DFT results

Crystal	Space group	System	Method	Remark	Result
Ta₄Ru₅Co	C2/m	-	DFT-HSE06	-	DOS within ~0.4 eV of EF 0.273 states/eV per atom
Ba4SrGaAl5	P-6m2	neutral Ba vacancy (16-fold site), 44-atom cell, from the pure elements	DFT-PBEsol	-	defect formation enthalpy ΔHf 1.6 eV
ZrSHBr	-	neutral missing zirconium atom (v_Zr) in a sheet, 48-atom cell	DFT-r2SCAN	doubtful	E_vac − E_CBM 4.9 eV
Sr₂Au₄CuSi₃	P4̄m2	neutral missing gold atom (v_Au) (site 2 of 3), 30-atom cell	DFT-r2SCAN	-	mean outward relaxation of the nearest neighbours around the defect 0.057 angstrom; maximum host-atom displacement 0.193 angstrom
GdCr2Si2	I4/mmm	(100) surface, 5.7 Å film	DFT-r2SCAN	-	DOS within ~0.2 eV of EF 0.733 states/eV per atom; spin polarisation in the vicinity of the Fermi level 28.68 %; maximum atom-resolved spin moment 7.014 Bohr magnetons
La₂ZrRh₄Sb₃	P4̄m2	neutral missing antimony atom (v_Sb) (4-fold site), 30-atom cell	DFT-PBEsol	-	DOS within ~0.4 eV of EF 0.714 states/eV per atom
ScNiAl2	-	(001) film, about 13 Å thick	DFT-PBEsol	-	lattice constant a 3.974 angstrom; unit cell dimension b 9.447 angstrom; average nearest-neighbor distance ⟨dNN⟩ 2.463 angstrom; geometric thickness (center to center of the outermost atoms) 12.41 angstrom
V₅Pd₇ (100)	C2/m	8.1 Å film	DFT-HSE06	doubtful: the cells may be in different spin or electronic states, so their differences needn't come from the stated change	work function Φ 4.4 eV
HfTaS₂Se₂	Cm	2D slab, 1 layer	rVV10	-	DOS within ~0.2 eV of EF 0.427 states/eV per atom
Bi3Se3O	P63/m	H substituting for O, 1 in 4	DFT-HSE06	doubtful	DOS within ~0.4 eV of EF 0.335 states/eV per atom
CaWO4	C2/c	neutral W vacancy, 24-atom cell	GW (G0W0 from r²SCAN)	doubtful	calculated widest gap in the density of states around EF 3.369 eV
CrIr₂Rh	I4̄m2	-	DFT-HSE06	-	calculated VBM–CBM gap 0.0 eV